According to HSE06, monoclinic Li4La4Si5Ge (Cm, No. 8) (remark: doubtful: it includes the strain energy of another functional's geometry) has an energy of mixing from Li2La2Ge3 and Li2La2Si3 in the Cmcm structure of 8.865 meV/atom.
According to PBEsol, monoclinic Li4La4SiGe5 (Cm, No. 8) has an energy of mixing from Li2La2Ge3 and Li2La2Si3 in the Cmcm structure of -5.166 meV/atom.